With SCAN, we obtain for Be1 Hg3 S3 Te1 (Amm2) a median optical transition energy of 3.780 eV.
With LAK, we obtain for K2Au2ZrTe4 (C222) a median optical transition energy of 3.406 eV.
Calculations on CaHfSe3 (Amm2) with r2SCAN meta-GGA yield a median optical transition energy of 3.562 eV.
With HSE06+BSE, we obtain for the lead gallium fluoride PbGaF5 (C2/c) a median optical transition energy of 7.667 eV.
With TASK, we obtain for CsSbN2 (Fd-3m) a median optical transition energy of 7.795 eV.
With DFT (PBEsol), we obtain for Br3 Cs2 I1 Mg1 (Immm) (under 1.5 GPa pressure) a median optical transition energy of 7.880 eV.
With DFT (PBEsol), we obtain for hexagonal LiO (P6_3/mmc) (+0.75% uniaxial deformation along [1-100]) a median optical transition energy of 9.263 eV, an energy difference ΔE with respect to the unstrained lattice of 0.110 meV atom⁻¹ and a σ (uniaxial, tension positive) of 1.132 GPa.
With rev-vdW-DF2, we obtain for the copper molybdenum selenide Cu2MoSe4 (I-42m) a median optical transition energy of 3.028 eV, a reciprocal of the direction-averaged inverse hole effective mass of 0.688 mₑ, a VRH shear modulus G of 18.94 GPa, an E_VRH of 46.67 GPa and a single-crystal elastic constant C11 of 95.51 GPa.
Calculations on LuAlTa2N4O2 (Fmm2) with r2SCAN meta-GGA yield a median optical transition energy of 5.061 eV.
Calculations on H8TiN2F6 (P-3m1) (at 1 GPa) with r²SCAN+D3(BJ) yield a median optical transition energy of 12.26 eV.
Calculations on As1 O16 P2 Sb1 Sc4 (Immm) with r2SCAN meta-GGA yield a median optical transition energy of 9.294 eV.
With GAM, we obtain for Br3 Cl1 Cs2 Ge1 (Immm) a median optical transition energy of 5.342 eV.
With r2SCAN meta-GGA, we obtain for 4H-ZnS (P63mc) a median optical transition energy of 6.842 eV.
Calculations on B1 N4 Sc1 Y2 (I-4m2) with r2SCAN meta-GGA yield a median optical transition energy of 3.370 eV.
Calculations on SrPbGeSe4 (Ama2) (+3.6% shear strain between [100] and [010]) with rMGGAC yield a median optical transition energy of 5.271 eV.
Calculations on C1 Cl1 N1 (I4mm) (under 2 GPa pressure) with rev-vdW-DF2 yield a median optical transition energy of 8.211 eV.